{"compound": "hydroxylated (0001) surface of α-Al2O3 with a bridging OH density of 15.3 nm⁻²", "system": "C atom (in a molecule with no bond to the surface; bonded to H, 2 C and Ru; C-C 1.41 to 1.42 Å, C-Ru 2.21 Å; one of 6 alike) of intact adsorbed (benzene)(1,3-cyclohexadiene)ruthenium, 0.73 nm⁻² coverage", "method": "r²SCAN ΔSCF on r²SCAN+rVV10 geometries", "remark": "its lab check passed, but had no case like this", "C 1s binding energy (referenced to the vacuum level of the adsorbate-free surface, calibrated to one measured line) [eV]": 289.42}
{"compound": "2×1-reconstructed Si(100) slab with both atoms of every dimer singly H-terminated", "system": "C atom (in C5H5Ni; bonded to H, 2 C and Ni; one of 5 alike) of the adsorbed product of the step Si-H* + NiCp2 → Si-Ni(C5H5)* + CpH, 0.85 nm⁻² coverage", "method": "PBEsol ΔSCF on r²SCAN+rVV10 geometries", "remark": "its lab check passed, but had no case like this; the product may have lower forms; less sure, as electrons probably drifted into a level that the hole pulls down", "C 1s binding energy (referenced to the vacuum level of the adsorbate-free surface, calibrated to one measured line) [eV]": 289.24}
{"compound": "pristine (101) facet of anatase TiO2", "system": "C atom (bonded to O and W; one of 6 alike) of intact adsorbed W(CO)6, 0.86 nm⁻² coverage", "method": "PBEsol ΔSCF on r²SCAN+rVV10 geometries", "remark": "its lab check passed, but had no case like this", "C 1s binding energy (referenced to the vacuum level of the adsorbate-free surface, calibrated to one measured line) [eV]": 293.12}
{"compound": "α-cristobalite SiO2(101) with 2.4 OSiMe3 and 2.4 OH per nm²", "system": "C atom (in a molecule with no bond to the surface; bonded to 2 H and 2 C; one of 2 alike) of intact adsorbed 3-hexyne, coverage 0.61 per nm²", "method": "PBEsol ΔSCF on r²SCAN+rVV10 geometries", "remark": "its lab check passed, but had no case like this; one of several forms of this termination; at best metastable, as a reacted form is lower", "C 1s binding energy (referenced to the vacuum level of the adsorbate-free surface, calibrated to one measured line) [eV]": 290.59}
{"compound": "clean TiN(100)", "system": "C atom (bonded to 2 H and 2 F) of intact adsorbed CH2F2, 0.86 nm⁻² coverage", "method": "RPBE ΔSCF on r²SCAN+rVV10 geometries", "remark": "its lab check passed, but had no case like this; the hole is probably overscreened in this small cell", "binding energy of the C 1s photoemission line (zero at the Fermi level, calibrated using one measured line) [eV]": 290.55}
{"compound": "adsorbate-free Ir(111)", "system": "C atom (in CO; bonded to O, and to Ir of the surface) of reacted Co(CO)3(NO) (split into C2CoNO3 (on Ir) and CO (on Ir)), 0.98 nm⁻² coverage", "method": "r²SCAN ΔSCF on r²SCAN+rVV10 geometries", "remark": "its lab check passed, but had no case like this; other products may be lower", "binding energy of the C 1s photoemission line (zero at the Fermi level, calibrated using one measured line) [eV]": 286.15}
{"compound": "bare, unpassivated (-111) surface of the monoclinic polymorph of ZrO2", "system": "C atom (bonded to 3 H and Si; one of 3 alike) of intact adsorbed SiHMe3, 0.75 nm⁻² coverage", "method": "r²SCAN ΔSCF on r²SCAN+rVV10 geometries", "remark": "its lab check passed, but had no case like this; at best metastable, as a reacted form is lower", "C 1s binding energy (referenced to the vacuum level of the adsorbate-free surface, calibrated to one measured line) [eV]": 289.68}
{"compound": "bare Ge(100), with buckled dimers (p(2×2))", "system": "C atom (in CH3Al; bonded to 3 H and Al) of the adsorbed product of the step AlMe2* → AlMe* + Me* (earlier: AlMe3 monomer dissociates at its bond to Me), coverage 0.78 per nm²", "method": "PBEsol ΔSCF on r²SCAN+rVV10 geometries", "remark": "its lab check passed, but had no case like this; the product may have lower forms", "C 1s binding energy (referenced to the vacuum level of the adsorbate-free surface, calibrated to one measured line) [eV]": 288.26}